Compound, Space group, System, Functional, Remark, Result
diamond cubic Si, Fd-3m, "N on Si's site next to interstitial O, charge +1, Cs symmetry, local vibrational mode: the 3rd highest of 3", PBEsol at r²SCAN's lattice, -, "harmonic wavenumber (64-site cell, one k-point) 549 cm-1"
hydroxylated m-HfO2(001) surface at a bridging OH coverage of 7.6 nm⁻², -, "band of the O-H stretch of OH bonded to three Hf (one mode per cell) at the reacting site after the step O-H* + HfCl4 → O-HfCl3* + HCl, in-plane cell area of 1.1 nm²", r²SCAN+rVV10, such values missed their lab check in r2SCAN+rVV10; the product may have lower forms, harmonic wavenumber 3735 cm-1; anharmonic wavenumber (Morse estimate) 3546 cm-1; harmonic wavenumber with D in place of H 2718 cm-1
2H-AlN, -, "C interstitial, charge -2, Cs symmetry, local vibrational mode: the 2nd highest of 2", PBEsol at r²SCAN's lattice, may lie within the host's longitudinal optical band, harmonic wavenumber 893 cm-1
4H-SiC, -, "complex of a Si-on-C antisite defect and an O interstitial, 4H polytype, charge +2, C1 symmetry, local vibrational mode: the highest of 5, mostly of atoms other than the defect's O and Si, in a phonon gap", PBEsol at r²SCAN's lattice, "its lab check passed, but had no case like this", harmonic wavenumber 701 cm-1